Calculated properties

Within Boltzmann equation in r2SCAN, magnesium indium telluride (MgIn<sub>2</sub>Te<sub>4</sub>) in I-4, No. 82 (temperature: 500, grain: 20) is found to have a κ<sub>l</sub>,avg (500 K, phonon BTE, r2SCAN) of 1.73 W m-1 K-1, a smallest principal value of the lattice thermal conductivity tensor at 500 K from the Boltzmann transport equation with r²SCAN of 1.58 W m-1 K-1, a κ<sub>L</sub>,max/κ<sub>L</sub>,min at 500 K (r2SCAN, BTE) of 1.30, a mean ratio of phonon line width to phonon frequency at 500 K (DFT-BTE, r2SCAN) of 2.14 %, a coherence fraction κ<sub>C</sub>/(κ<sub>P</sub> + κ<sub>C</sub>) at 500 K from r2SCAN BTE calculations of 3.01 % and a κ<sub>l</sub>,avg at T = 500 K and grain size d = 20 nm from r²SCAN Boltzmann transport calculations of 0.667 W m-1 K-1. Within Boltzmann equation in r2SCAN+rVV10, Ga<sub>4</sub>GeS<sub>4</sub> in Pa-3, No. 205 (temperature: 500) is found to have a κ<sub>l</sub>,avg (500 K, phonon BTE, r2SCAN) of 5.01 W m-1 K-1, a smallest principal value of the lattice thermal conductivity tensor at 500 K from the Boltzmann transport equation with r²SCAN of 5.01 W m-1 K-1, a κ<sub>L</sub>,max/κ<sub>L</sub>,min at 500 K (r2SCAN, BTE) of 1.00, a mean ratio of phonon line width to phonon frequency at 500 K (DFT-BTE, r2SCAN) of 1.17 % and a coherence fraction κ<sub>C</sub>/(κ<sub>P</sub> + κ<sub>C</sub>) at 500 K from r2SCAN BTE calculations of 6.30 %.